HfCrN (P4/nmm) was studied in HISS, where its mean density of states in a window of roughly ±0.2 eV centred on EF equals 0.293 states/eV per atom.